First-principles data

A Mg_Er center in erbium copper sulfide ErCuS2 (space group Pnma) (in the growth that favours it most) was studied in r²SCAN with HSE06 band edges (remark: further charges may be stable), where its formation energy at the VBM for charge state +1 equals 1.91 eV and its formation energy at the VBM for charge state -1 equals 1.28 eV.
Within r²SCAN+rVV10 with HSE06 band edges, a V_Ge center in Sc2GeTe4 (space group C2/m) (in the growth that favours it most) is found to have a formation energy at the VBM for charge state 0 of 0.38 eV, a formation energy at the VBM for charge state -1 of 0.39 eV and a formation energy at the VBM for charge state -2 of 0.40 eV.
Within r²SCAN with HSE06 band edges, a V_As center in lanthanum arsenide LaAs2 (space group Cc) (site 4a at 0.2 0.38 0.1, in the growth that favours it most) (remark: further charges may be stable) is found to have a formation energy at the VBM for charge state +3 of 0.90 eV and a formation energy at the VBM for charge state +1 of 0.97 eV.
Mg on Zn's site in MgCdZn2Se4 (space group I-42m) (in the growth that favours it most) was studied in r²SCAN+rVV10 with HSE06 band edges, where its formation energy at the VBM for charge state 0 equals 0.00 eV.
F on Te's site in Ag2CdGeTe3Se (space group Cm) (site 4b at 0.12 0.23 0.73, in the growth that favours it most) was studied in r²SCAN+rVV10 with HSE06 band edges, where its formation energy at the VBM for charge state +1 equals 1.03 eV and its formation energy at the VBM for charge state -1 equals 1.98 eV.
A Si_i center in Ba2Si5N8 (space group Pmn21) (in the growth that favours it most) was studied in r²SCAN with HSE06 band edges (remark: further charges may be stable), where its formation energy at the VBM for charge state +4 equals -1.87 eV, its formation energy at the VBM for charge state +3 equals -0.02 eV, its formation energy at the VBM for charge state +2 equals 1.02 eV, its formation energy at the VBM for charge state +1 equals 3.86 eV and its formation energy at the VBM for charge state 0 equals 6.87 eV.
Within r²SCAN with HSE06 band edges, Cr on Mg's site in Mg2Mo3O8 (space group P63mc) (site 2b at 1/3 2/3 0, in the growth that favours it most) (remark: further charges may be stable) is found to have a formation energy at the VBM for charge state -2 of 6.21 eV.
Within r²SCAN with HSE06 band edges, Pm on Zn's site in KZn2(BO3)Cl2 (space group R32) (in the growth that favours it most) (remark: further charges may be stable) is found to have a formation energy at the VBM for charge state +1 of -1.45 eV.
F on O's site in CsNa8B21O36 (space group I-4) (site 8g at 0.1 0.79 0.96, in the growth that favours it most) was studied in r²SCAN with HSE06 band edges, where its formation energy at the VBM for charge state +1 equals -2.89 eV, its formation energy at the VBM for charge state 0 equals 2.95 eV and its formation energy at the VBM for charge state -1 equals 6.98 eV.
A Li_Mg center in lanthanum magnesium zinc telluride La2MgZnTe5 (space group Cmc21) (in the growth that favours it most) was studied in r²SCAN+rVV10 with HSE06 band edges, where its formation energy at the VBM for charge state 0 equals 0.74 eV and its formation energy at the VBM for charge state -1 equals 0.76 eV.
A F_O center in BaSb2O6 (space group P-31m) (in the growth that favours it most) was studied in r²SCAN with HSE06 band edges, where its formation energy at the VBM for charge state +1 equals -2.40 eV and its formation energy at the VBM for charge state -1 equals 5.92 eV.
Within r²SCAN with HSE06 band edges, a C_N center in yttrium scandium nitride YSc2N3 (space group P-3m1) (site 1b at 0 0 0.5, in the growth that favours it most) is found to have a formation energy at the VBM for charge state 0 of 1.05 eV and a formation energy at the VBM for charge state -1 of 1.51 eV.